We ran r²SCAN+rVV10 on a free-standing Hf₀.₅Zr₀.₅O₂ slab (parent phase: antipolar orthorhombic Pbca, orientation: (010), cation layers: 6) (layered order with alternate Hf and Zr planes, 10.0 × 5.2 × 5.1 Å reference cell for indices, -1.5% biaxial lattice strain, no surface passivation) (remark: not checked against measurements) and found that its mean bond length of O bound to 2 cations (at the face with the higher vacuum level) is 1.99 Å, its mean Bader charge of O bound to 2 cations (at the face with the higher vacuum level) is -1.24 e, its mean bond length of O bound to 3 cations (at the face with the higher vacuum level) is 2.14 Å and its mean Bader charge of O bound to 3 cations (at the face with the higher vacuum level) is -1.34 e. We ran ωB97M-V/SMD//B3LYP-D4 on the second transition state in the aqueous cleavage of the Ga-N bond of [Ga(OH)3-NH2]⁻ (a cluster model of GaN in an alkali) by F⁻ (3 further explicit waters, etchant at 1 mol/L, a path on which the metal first binds the new group; at this point: Ga-N breaks) (remark: continuum solvation is poor at so high a charge) and found that its Ga-N Wiberg bond order (bond to the leaving group) is 0.10, its intrinsic atomic orbital charge on the central Ga is 1.31 e and its intrinsic atomic orbital charge on the leaving N is -0.84 e. We ran HSE06 on Bi on S's site in free-standing monolayer 1T-SnS2 (remark: the defect holds the carrier little better than the perfect sheet does; the same atoms are lower as another defect; a charge is only barely stable; such values missed their lab check) and found that its transition level above valence band (+2/+1) is 0.20 eV, its transition level below conduction band (+2/+1) is 2.33 eV and its transition level relative to the vacuum level (+2/+1) is -7.24 eV. When the point defect Arᵢ in β-silicon nitride [P6₃/m] (μ_i = μ_i(pure element) for every species) is calculated with r²SCAN with HSE06 band edges (remark: a lower state may be missing; not checked against measurements), the formation energy with Fermi level in mid gap is 3.50 eV and the most stable charge with Fermi level in mid gap is 0.00 e. When niobium [Im3̄m] (sheared along [11̄1] on (110), cell otherwise free to relax) is calculated with r2SCAN (remark: the structure may change to another form before the highest stress), the volume change (at 17.5% shear strain) is 0.8 %, the volume change (at 21% shear strain) is 1.2 %, the volume change (at 22.8% shear strain) is 1.4 % and the volume change (at 24.5% shear strain) is 1.5 %. When Ti on Si's site next to interstitial N in 4H-SiC [P63mc] (4H polytype, charge -1, Cs symmetry, atom: the defect's N, with 1 C, 1 Si and 1 Ti as neighbours) is calculated with r2SCAN, the single-atom (Einstein) wavenumber (stiffest axis, with all other atoms held) is 1206 cm-1, the single-atom (Einstein) wavenumber (middle axis, with all other atoms held) is 751 cm-1 and the single-atom (Einstein) wavenumber (softest axis, with all other atoms held) is 301 cm-1. We ran rev-vdW-DF2//r²SCAN+rVV10 on (1,3-cyclohexadiene)(methylcyclopentadienyl)iridium adsorbed on α-cristobalite SiO2(101) with 4.9 single silanols per nm² (molecular adsorption, coverage 0.61 nm⁻²) (remark: the same calculation in r2SCAN+rVV10 missed its lab check) and found that its adsorption energy (negative if bound) is -0.79 eV. We ran vdW-DF2 on tricarbonyl(1,3-cyclohexadiene)ruthenium adsorbed on W(110), with half a layer of O in threefold hollows (2×1) (molecular adsorption, coverage 0.88 nm⁻²) (remark: a bond of the surface opens) and found that its shortest bond from adsorbate C to surface W is 2.15 Å.